Compound & Case & Theory & Remark & Initial-state In 1s binding-energy shift (relative to its element's mean in the defect-free film) [eV] & Initial-state In 1s binding-energy shift (relative to the same atom without the defect) [eV] \\
\hline
amorphous In-Ga oxide (In:Ga = 2:1) & In atom (bonded to 6 O; 3.00 Å from the defect) at interstitial H (charge +1; as a hydroxyl; nearest metals In at 2.3 Å, In at 2.5 Å, In at 2.8 Å, In at 2.8 Å and In at 2.8 Å) & r2SCAN & not checked against measurements; a learned potential made the glass; without the cell's charged background, about 0.2 eV higher per unit of positive charge; with the core hole its sign may differ & 0.08 & -0.21 \\
amorphous In-Zn oxide (In:Zn = 5:1) & In atom (bonded to 5 O; 3.31 Å from the defect) at interstitial H (charge -1; as H on metal; nearest metals Zn at 1.7 Å, In at 2.0 Å, Zn at 2.5 Å, Zn at 3.2 Å and In at 3.3 Å) & r2SCAN & not checked against measurements; a learned potential made the glass; usually not the lowest form at this charge; without the cell's charged background, about 0.2 eV higher per unit of positive charge; with the core hole its sign may differ & -0.14 & -0.05 \\